Simulation summary

Zn4Te2SeS (space group P-42m), neutral Te-on-S antisite, 32-atom cell, from the pure elements; PET-MAD-S 1.6 (machine-learned potential); defect formation enthalpy ΔHf: 0.67 eV
TiO₂, slab model of the (001) surface, roughly 9 Å in thickness, outermost O sites occupied by S; GGA-PBE; conduction band minimum below the vacuum level: 5.50 eV
Hf₂S₂TeSe, 2D slab; RPBE (remark: doubtful: it includes the strain energy of another functional's geometry); alloy formation energy referenced to the corresponding HfSSe and HfSTe sheets: 2.461 meV atom⁻¹
orthorhombic LaScO3 (space group Pnma); GGA-PBE (remark: doubtful: it includes the strain energy of another functional's geometry); enthalpy of formation: -3.52 eV/atom
orthorhombic ordered Mg₀.₆Zn₀.₄O (space group Immm), (0 1 0) slab, 8.6 Å thick film; r²SCAN; ionisation energy: 5.29 eV
trigonal LaYO₃ (space group P3m1), (11-20) slab, 3.8 Å thick film; GGA-PBE (remark: doubtful: it includes the strain energy of another functional's geometry); surface energy σ: 0.89 J m⁻²
HfSnO4 (space group Cmmm), (100) surface, 10.2 Å film; GGA-PBE; calculated smallest direct gap: 1.147 eV
hexagonal PbHCl (space group P6₃/mmc); GGA-PBE (remark: doubtful); density of states N(E) averaged over approximately EF ± 0.2 eV: 0.090 states/eV per atom
trigonal Al₂GaB₃N₃P₃ (space group P31m); GGA-PBE (remark: doubtful); total (electronic + ionic) dielectric constant: 10.4
orthorhombic ordered GeS₀.₂₅Se₀.₇₅ (space group Pmc2₁), 2D slab, 2L; LDA; calculated smallest direct gap: 1.071 eV
Al2NP (space group P3m1), neutral N-on-P antisite, 72-atom cell; GGA-PBE; mean outward relaxation of the nearest neighbours around the defect: -0.303 Å; largest displacement magnitude among host-lattice atoms: 0.363 Å
HfTiN (space group Cmmm), (100) surface, 7.0 Å film; GGA-PBEsol; surface energy σ: 2.29 J m⁻²
orthorhombic ordered RuBr₁.₅I₁.₅ (space group Amm2); PBE+D3(BJ); a-axis lattice constant: 5.972 Å; cell length b: 11.49 Å; lattice parameter c: 6.673 Å
cubic CaMgRb₂F₆ (space group Fm-3m); PBE+D3; electron band mass: 0.49 m₀
hexagonal AgYO₂ (space group P6₃/mmc), neutral Y vacancy (V_Y), supercell of 32 atoms; GGA-PBEsol; calculated largest eigenvalue gap in the neighborhood of the Fermi level: 2.369 eV; calculated gap between the highest occupied and lowest unoccupied levels: 0.000 eV
rhombohedral Li₂TaNbO₆ (space group R3), Ti atom occupying a Nb lattice site (Ti_Nb), on 1 of 4 sublattice sites; GGA-PBEsol; a-axis lattice constant: 5.182 Å; lattice parameter c: 14.16 Å; ⟨dNN⟩ (dopant site, 6-fold coordination): 1.977 Å; relative change in mean atomic volume: -0.885 %
orthorhombic CrO₃ (space group Ama2), Mo atom occupying a Cr lattice site (Mo_Cr), on 1 of 8 sublattice sites; PBE+D3(BJ); a-axis lattice constant: 5.810 Å; cell length b: 8.527 Å; lattice parameter c: 4.786 Å; ⟨dNN⟩ (dopant site, 4-fold coordination): 1.790 Å; relative change in mean atomic volume: 0.666 %
AlVC2 (space group R3m), Ga substituting for Al, 1 in 7; GGA-PBEsol; ΔE_sub: 0.94 eV
Sb4SeTe5 (space group P-1), Ge substituting for Sb (next to 2 Se and 4 Te), 1 in 12; r²SCAN (remark: doubtful); ΔE_sub: 0.38 eV
Ni3C (space group R-3c), (10-10) surface, 3.9 Å film; r²SCAN (remark: doubtful: it includes the strain energy of another functional's geometry); surface energy σ: 2.49 J m⁻²
tetragonal As₂S₂Se (space group I4₁md); r2SCAN+D3(BJ); electron band mass: 1.85 m₀
rhombohedral InGaO₃ (space group R-3); GGA-PBEsol; calculated bandgap energy: 1.74 eV; vs experimental value: InGaO3 (β-Ga2O3 type, C2/m): band gap = 3.3 eV (approximate)
TiSnF8 (space group Cmmm), sheet, 1 layer; LDA; ionisation energy: 10.98 eV
beta-AgMgSb; GGA-PBE; a-axis lattice constant: 4.455 Å; lattice parameter c: 6.895 Å
tetragonal Zn₂SiO₄ (space group I-42d), B atom occupying a Si lattice site (B_Si), on 1 of 4 sublattice sites; LDA; total spin moment per cell: 1 Bohr magnetons; max. atomic spin moment ms: 0.173 Bohr magnetons
Fe3Ni (space group Fm-3m); EAM (force field); volume: 11.0 Å3/atom
Cd2HgSeTe2 (space group Imm2), (010) surface, 4.6 Å film; GGA-PBE; ionisation energy: 5.31 eV
L10 NiFe, (1 1 0) slab, 7.1 Å thick film; GGA-PBE; max. atomic spin moment ms: 2.977 Bohr magnetons
orthorhombic HfO₂ (space group Pca2₁), (1 0 0) slab, 10.5 Å thick film; GGA-PBE; ionisation energy: 7.03 eV
Ga2PSb (space group Pm); r²SCAN; volume: 24.2 Å3/atom
TaSiC2 (space group P63mc), neutral C vacancy (3-fold site), 32-atom cell; GGA-PBE; density of states N(E) averaged over approximately EF ± 0.4 eV: 0.335 states/eV per atom
tetragonal ordered Si₀.₂₅Ge₀.₇₅ (space group P-4m2); GGA-PBE; Debye characteristic temperature from elastic data: 390.8 K